DFT results

r2SCAN gives Al₆Ga₂Mn (#189) a calculated energy gap of 0.00 eV.

HSE06 predicts that Ru₂Ta (#65) has a calculated energy gap of 0.00 eV.

DD-r2SCANH gives KRbSnZn (#11) ((001) plane strained biaxially by +2.4%) (remark: doubtful: the k-points may have missed a band edge, or a crossing of bands) a calculated energy gap of 0.96 eV.

HSE06 predicts that cinnabar CdTe (+2.4% equibiaxial strain in (10-10), other strain components zero) has a calculated energy gap of 0.82 eV. Measurements on unstrained CdTe (F-43m) find a band gap of 1.45 eV (bulk).